Simulation summary

Ag3BiF6 (space group P21/c) was studied in DFT (r2SCAN), where its distance to the next valence band equals 0.00 eV.